DFT results

According to r2SCAN with HSE06 band edges, the point defect Ta_{i} in alpha-alumina (remark: a lower state may be missing; the guest may have taken a host atom's site; spin-orbit coupling matters here, and is left out; less sure for a partly filled d or f shell; an unsure finite-size correction; the host's gap may be too narrow) has a charge-state transition level (5+/4+) under the CBM of 4.92 eV, a charge-state transition level (4+/3+) referenced to the VBM of 4.22 eV and a charge-state transition level (4+/3+) under the CBM of 3.89 eV.
According to ωB97M-V//ωB97X-D3(BJ), the gas-phase ion-pair formation e⁻ + Zr(OiPr) → Zr⁺ + OiPr⁻ + e⁻ (remark: not checked against measurements; an atom's spin-orbit lowering may be too small) has a thermochemical reaction threshold ΔE(0 K) of 9.67 eV.